Calculated properties

According to DFT-r2SCAN, tetragonal La₉Ru₄In₅ intermetallic in I4/mmm has a plasma energy ħω_p of 2.22 eV, an rms band velocity at the Fermi level of 2.71 ×10⁵ m/s, a product of electrical resistivity ρ and carrier mean free path λ of 29.2 ×10⁻¹⁶ Ω m², a smallest intraband plasma frequency of 2.04 eV, a maximum plasma frequency of 2.55 eV and a product of bulk resistivity and mean free path (ρ_0λ) along the optimal axis of 26.1 ×10⁻¹⁶ Ω m². According to DFT-r2SCAN, HfIrPdIn in F-43m has a plasma energy ħω_p of 5.03 eV, an rms band velocity at the Fermi level of 5.35 ×10⁵ m/s and a product of electrical resistivity ρ and carrier mean free path λ of 11.6 ×10⁻¹⁶ Ω m². At the DFT-r2SCAN level, orthorhombic strontium palladium phosphide Sr₃PdP₄ in Immm shows a plasma energy ħω_p of 1.54 eV, an rms band velocity at the Fermi level of 3.52 ×10⁵ m/s, a product of electrical resistivity ρ and carrier mean free path λ of 79.5 ×10⁻¹⁶ Ω m², a smallest intraband plasma frequency of 0.80 eV, a maximum plasma frequency of 2.17 eV and a product of bulk resistivity and mean free path (ρ_0λ) along the optimal axis of 46.0 ×10⁻¹⁶ Ω m². At the DFT-r2SCAN level, tetragonal CaAgZnSn₂ intermetallic in I4̄m2 shows a plasma energy ħω_p of 4.59 eV, an rms band velocity at the Fermi level of 9.92 ×10⁵ m/s, a product of electrical resistivity ρ and carrier mean free path λ of 23.7 ×10⁻¹⁶ Ω m², a smallest intraband plasma frequency of 3.87 eV, a maximum plasma frequency of 4.92 eV and a product of bulk resistivity and mean free path (ρ_0λ) along the optimal axis of 21.1 ×10⁻¹⁶ Ω m². According to DFT-r2SCAN, rhombohedral lithium silver germanide Li₂AgGe in R3̄m has a plasma energy ħω_p of 4.48 eV, an rms band velocity at the Fermi level of 9.15 ×10⁵ m/s, a product of electrical resistivity ρ and carrier mean free path λ of 22.9 ×10⁻¹⁶ Ω m², a smallest intraband plasma frequency of 2.39 eV, a maximum plasma frequency of 5.22 eV and a product of bulk resistivity and mean free path (ρ_0λ) along the optimal axis of 17.1 ×10⁻¹⁶ Ω m². At the r2SCAN+rVV10 level, orthorhombic La₅Ga₂Bi₂ intermetallic in Cmce shows a plasma energy ħω_p of 1.01 eV, an rms band velocity at the Fermi level of 1.62 ×10⁵ m/s, a product of electrical resistivity ρ and carrier mean free path λ of 88.4 ×10⁻¹⁶ Ω m², a smallest intraband plasma frequency of 0.85 eV, a maximum plasma frequency of 1.12 eV and a product of bulk resistivity and mean free path (ρ_0λ) along the optimal axis of 74.5 ×10⁻¹⁶ Ω m². At the DFT-r2SCAN level, HfTa3Fe8 in R3m shows a plasma energy ħω_p of 3.27 eV, an rms band velocity at the Fermi level of 2.57 ×10⁵ m/s, a product of electrical resistivity ρ and carrier mean free path λ of 13.2 ×10⁻¹⁶ Ω m², a smallest intraband plasma frequency of 2.86 eV, a maximum plasma frequency of 3.45 eV and a product of bulk resistivity and mean free path (ρ_0λ) along the optimal axis of 11.8 ×10⁻¹⁶ Ω m². At the DFT-r2SCAN level, monoclinic La₄NiAu intermetallic in P2₁/m shows a plasma energy ħω_p of 2.16 eV, an rms band velocity at the Fermi level of 2.48 ×10⁵ m/s, a product of electrical resistivity ρ and carrier mean free path λ of 28.3 ×10⁻¹⁶ Ω m², a smallest intraband plasma frequency of 1.86 eV, a maximum plasma frequency of 2.40 eV and a product of bulk resistivity and mean free path (ρ_0λ) along the optimal axis of 22.3 ×10⁻¹⁶ Ω m². At the DFT-r2SCAN level, Mg4Ag5Ga2 in P2/m shows a plasma energy ħω_p of 5.37 eV, an rms band velocity at the Fermi level of 8.66 ×10⁵ m/s, a product of electrical resistivity ρ and carrier mean free path λ of 15.7 ×10⁻¹⁶ Ω m², a smallest intraband plasma frequency of 4.90 eV, a maximum plasma frequency of 5.84 eV and a product of bulk resistivity and mean free path (ρ_0λ) along the optimal axis of 13.9 ×10⁻¹⁶ Ω m². According to DFT-r2SCAN, La8RhIrPt2 in P2/m has a plasma energy ħω_p of 2.53 eV, an rms band velocity at the Fermi level of 3.32 ×10⁵ m/s, a product of electrical resistivity ρ and carrier mean free path λ of 27.5 ×10⁻¹⁶ Ω m², a smallest intraband plasma frequency of 2.05 eV, a maximum plasma frequency of 3.12 eV and a product of bulk resistivity and mean free path (ρ_0λ) along the optimal axis of 18.5 ×10⁻¹⁶ Ω m². According to DFT-r2SCAN, hexagonal manganese vanadium sulfide MnV₃S₈ in P6₃mc has a plasma energy ħω_p of 0.25 eV, an rms band velocity at the Fermi level of 0.85 ×10⁵ m/s, a product of electrical resistivity ρ and carrier mean free path λ of 736 ×10⁻¹⁶ Ω m², a smallest intraband plasma frequency of 0.18 eV, a maximum plasma frequency of 0.34 eV and a product of bulk resistivity and mean free path (ρ_0λ) along the optimal axis of 433 ×10⁻¹⁶ Ω m². At the DFT-r2SCAN level, orthorhombic LaCoGa₂ intermetallic in Cmmm shows a plasma energy ħω_p of 1.53 eV, an rms band velocity at the Fermi level of 1.69 ×10⁵ m/s, a product of electrical resistivity ρ and carrier mean free path λ of 39.8 ×10⁻¹⁶ Ω m², a smallest intraband plasma frequency of 1.25 eV, a maximum plasma frequency of 1.86 eV and a product of bulk resistivity and mean free path (ρ_0λ) along the optimal axis of 28.6 ×10⁻¹⁶ Ω m². According to DFT-r2SCAN, tetragonal sodium technetium rhodium phosphide NaTcRhP₂ in I4̄m2 has a plasma energy ħω_p of 3.45 eV, an rms band velocity at the Fermi level of 3.62 ×10⁵ m/s, a product of electrical resistivity ρ and carrier mean free path λ of 16.3 ×10⁻¹⁶ Ω m², a smallest intraband plasma frequency of 3.43 eV, a maximum plasma frequency of 3.46 eV and a product of bulk resistivity and mean free path (ρ_0λ) along the optimal axis of 16.1 ×10⁻¹⁶ Ω m². At the DFT-r2SCAN level, Ca11Au4In9 in Cmmm shows a plasma energy ħω_p of 3.52 eV, an rms band velocity at the Fermi level of 5.33 ×10⁵ m/s, a product of electrical resistivity ρ and carrier mean free path λ of 24.1 ×10⁻¹⁶ Ω m², a smallest intraband plasma frequency of 1.99 eV, a maximum plasma frequency of 5.17 eV and a product of bulk resistivity and mean free path (ρ_0λ) along the optimal axis of 12.7 ×10⁻¹⁶ Ω m². According to DFT-r2SCAN, cubic cesium sodium mercury fluoride Cs₄NaHg₃F₁₂ in Im3̄m has a plasma energy ħω_p of 1.27 eV, an rms band velocity at the Fermi level of 2.07 ×10⁵ m/s, a product of electrical resistivity ρ and carrier mean free path λ of 67.9 ×10⁻¹⁶ Ω m² and a transport spin polarization P_t of -100 %. At the DFT-r2SCAN level, orthorhombic copper manganese tin sulfide CuMnSnS₄ in Imma shows a plasma energy ħω_p of 1.81 eV, an rms band velocity at the Fermi level of 2.92 ×10⁵ m/s, a product of electrical resistivity ρ and carrier mean free path λ of 46.4 ×10⁻¹⁶ Ω m², a smallest intraband plasma frequency of 1.54 eV, a maximum plasma frequency of 2.02 eV and a product of bulk resistivity and mean free path (ρ_0λ) along the optimal axis of 37.7 ×10⁻¹⁶ Ω m².